First-principles data

At the PBEsol level, SrPt2As2 (space group P4/nmm) (+1.5% uniaxial strain along [100], other dimensions held) shows a computed electronic band gap of 0.00 eV. Experimentally, unstrained SrPt2As2 (CaBe2Ge2 type, P4/nmm) has a band gap of 0 eV (a metal, no gap).